1. La6SnGe (space group P4/mmm), neutral Ge vacancy, 32-atom cell, from the pure elements: r²SCAN defect formation energy 3.3 eV
2. ordered Rb$_{0.5}$K$_{0.5}$Br$_{0.5}$I$_{0.5}$ (space group #123): GGA-PBEsol computed widest gap near the Fermi level 3.989 eV, computed gap between filled and empty levels 3.989 eV
3. RhZrGe(0 1 0) slab (space group #62), 6.0 Å film: DFT-LDA (remark: doubtful: it includes the strain energy of another functional's geometry) surface energy 2.4 J/m2
4. Mg2SeI2 (space group R-3m), sheet, 1 layer: HSE06+D3 mean electron mass 0.30 m_e
5. MgZn2S3 (space group Cmc21), (100) surface, 17.4 Å film: TASK ionization energy 6.9 eV
6. HfPt2Cu (space group Pmmn), (001) surface, 9.6 Å film: r²SCAN mean distance to the nearest neighbour 2.677 Å, distance between the film's outermost nuclei 7.800 Å, shortest distance between two atoms 2.638 Å
7. Sc$_{3}$AsTe$_{3}$ (space group #11), point defect V$_\text{As}$[0], 28-atom cell: r²SCAN density of states within about 0.4 eV of the Fermi level 0.266 states/eV per atom
8. Hf6NiGa2 (space group P-62m), Zr substituting for Hf (14-fold site), 8.33% Zr: r²SCAN lattice constant a 7.706 Å, lattice constant c 3.349 Å, mean distance from the doped site to its 2 nearest neighbours 2.583 Å, change in volume per atom 0.406 %
9. ZnCu$_{2}$GeS$_{2}$Te$_{2}$ (space group #42), point defect Bi$_\text{Ge}$, 1 in 4: r2SCAN+D3(BJ) substitution energy 0.5 eV
10. Na2TlSbI6 (space group R3), Mg substituting for Na (site 1 of 2), 1 in 8: r²SCAN lattice constant a 7.998 Å, lattice constant c 22.44 Å, mean distance from the doped site to its 6 nearest neighbours 2.963 Å, change in volume per atom -0.527 %
11. Mo$_{4}$W$_{2}$Nb(1 1 0) slab (space group #107), 11.1 Å film: r²SCAN surface energy 3.1 J/m2
12. chalcopyrite CuBSe$_{2}$ (space group #122): DD-r2SCANH computed widest gap near the Fermi level 2.339 eV, computed gap between filled and empty levels 2.339 eV